{"formula": "the gas-phase ligand exchange RuCl4 + SiH(CH3)3 → RuHCl3 + SiCl(CH3)3", "xc": "ωB97X-D3(BJ)", "remark": "a ground state's spin is unsure", "Ru-Cl distance (reacting bond in the first reactant) [Å]": 2.16, "Ru-Cl Mayer bond order (reacting bond in the first reactant)": 1.10, "Hirshfeld charge on the Ru in the first reactant [e]": 0.51}